Simulation summary

Task: estimate the DD-RSH-CAM result for interstitial K in HfO2 in Pca21 (remark: further charges may be stable).
Answer: transition level ε(0/+) measured from the VBM 5.50 eV and transition level ε(0/+) measured down from the CBM 1.69 eV

Task: estimate the HSE result for the (211) surface of Zn4P6N12Se in I-43m (terminated by half a plane of N over 2 P, from the bulk band edges).
Answer: IP 7.74 eV

Q: What does r2SCAN with HSE06 band edges give for Zn on Cu's site in Cu6Zn3As4S12 in R3 (site 9b at 0.04 0.59 0) (remark: further charges may be stable)?
A: The emission FWHM at 300 K for hole capture in charge state -1 is 0.29 eV.

Task: estimate the r2SCAN+rVV10 with HSE06 band edges result for an antimony vacancy defect in LaSb3Te6 in P2_1/m (site 2e, (x, y, z) = (0.61, 0.25, 0.14), μ limit with the lowest defect E_form) (remark: further charges may be stable).
Answer: defect formation energy at mid-gap 0.58 eV

Q: What does r²SCAN give for the (110) surface of L21 Cu2TiIn (terminated by Cu2TiIn over Cu2TiIn)?
A: The surface energy per unit area is 1.54 J m⁻².

Q: What does r2SCAN with HSE06 band edges give for substitutional sulfur on the oxygen site in Sb2O3 (antimony trioxide) in Pccn (site 8e, (x, y, z) = (0.15, 0.06, 0.86), μ limit with the lowest defect E_form) (remark: further charges may be stable)?
A: The defect formation energy at mid-gap is 0.67 eV.

Task: estimate the r²SCAN result for the (13-3) surface of β-lithium metatitanate in C2/c (terminated by Li2TiO3 over Li2TiO3, from the bulk band edges).
Answer: IP 6.41 eV

Q: What does HSE give for the (101) surface of CuAlTeS in I212121 (ending in Cu over S, from the bulk band edges)?
A: The IP is 5.63 eV.

Q: What does r2SCAN+rVV10 with HSE06 band edges give for F vacancy in BaMgBiF in P4/nmm?
A: The emission FWHM at 300 K for hole capture in charge state 0 is 0.31 eV.

Task: estimate the r2SCAN with HSE06 band edges result for a bismuth vacancy defect in BiRuSe in P2_1/c (defect formation energy minimized over growth conditions) (remark: further charges may be stable).
Answer: defect formation energy at mid-gap 2.60 eV

Task: estimate the r2SCAN+U result for the random-alloy phase of NiWxMo1−xO4 (x = 0.375) in P2/c.
Answer: average sphere-integrated spin moment magnitude per Ni atom 1.69 μ_B

Task: estimate the r2SCAN with HSE06 band edges result for a vanadium antisite on the copper site in ilmenite-type CuVO3 in R-3 (remark: further charges may be stable).
Answer: unpaired electron count at charge +4 0.00, unpaired electron count at charge +2 2, unpaired electron count at charge +1 3 and unpaired electron count at charge 0 4

Task: estimate the r2SCAN with HSE06 band edges result for the hydrogen interstitial in AgAlSeS in Cc (defect formation energy minimized over growth conditions).
Answer: defect formation energy at mid-gap 1.69 eV

Q: What does HSE give for substitutional antimony on the tellurium site in Te2SO7 in Pmn2_1 (remark: The perfect crystal gains by a distortion that a defect or a carrier set off in another calculation, so it is probably unstable at 0 K, and these numbers are for the undistorted form)?
A: The transition level ε(-/+) measured from the VBM is 1.81 eV and the transition level ε(-/+) measured down from the CBM is 2.64 eV.

Task: estimate the r2SCAN+rVV10 with HSE06 band edges result for Mg vacancy in SrMg2Sb2 in P-3m1.
Answer: transition level ε(-/0) measured from the VBM 0.04 eV, transition level ε(-/0) measured down from the CBM 1.47 eV, transition level ε(2-/-) measured from the VBM 0.14 eV and transition level ε(2-/-) measured down from the CBM 1.36 eV

Q: What does r2SCAN+rVV10 with HSE06 band edges give for La on Hg's site in HgCd3Se4 in P-43m (in the growth that favours it most) (remark: further charges may be stable)?
A: The formation energy in the +1 charge state with the Fermi level at the valence band maximum is 0.51 eV and the formation energy in the 0 charge state with the Fermi level at the valence band maximum is 1.57 eV.

Task: estimate the r²SCAN result for Fe as a dilute alloying solute in NiSi2 (nickel disilicide) in Fm-3m (remark: it replaces Ni).
Answer: solution enthalpy at the solid solubility limit -0.64 eV and relaxation volume ΔV_rel -5.3 Å³ per solute atom

Q: What does r2SCAN+U give for the (11-20) surface of MgMnGa2O6 in R3 (terminated by O over O, O and MgMnGa2, from the bulk band edges)?
A: The IP is 7.89 eV.

Task: estimate the HSE result for a silicon vacancy defect in ZrSi2O6 in C2/c.
Answer: transition level ε(2+/3+) measured from the VBM 0.31 eV, transition level ε(2+/3+) measured down from the CBM 6.47 eV, transition level ε(+/2+) measured from the VBM 1.74 eV, transition level ε(+/2+) measured down from the CBM 5.05 eV, transition level ε(0/+) measured from the VBM 2.43 eV and transition level ε(0/+) measured down from the CBM 4.36 eV

Task: estimate the r²SCAN result for the (110) surface of Ba2Ti3O8 in C2/m (ending in O over O and BaTi).
Answer: displacement of surface oxygen atoms away from the middle of the slab -0.40 Å

Q: What does r2SCAN with HSE06 band edges give for substitutional fluorine on the oxygen site in collinsite (Ca2Mg(PO4)2·2H2O) (Wyckoff position 2i (0.07, 0.95, 0.28), at the chemical potential limit that most favours the defect)?
A: The defect formation energy at mid-gap is 1.78 eV.

Task: estimate the r²SCAN result for the (010) surface of SrNiGe2 in Cmcm (terminated by Ge over Sr).
Answer: workfunction 3.81 eV

Task: estimate the r2SCAN+rVV10 with HSE06 band edges result for N on O's site in CuAsO4 in C2/m (site 4i at 0.44 0 0.14, in equilibrium with the phases into which the crystal would decompose) (remark: further charges may be stable).
Answer: formation energy in the +2 charge state with the Fermi level at the valence band maximum 0.83 eV, formation energy in the +1 charge state with the Fermi level at the valence band maximum 2.08 eV and formation energy in the -1 charge state with the Fermi level at the valence band maximum 6.30 eV

Q: What does r²SCAN give for the (10-10) surface of eta-MgZn2 in P63/mmc (ending in half a plane of Zn over 2 Zn and Mg2Zn)?
A: The mean in-plane tensile surface stress is 1.9 N/m.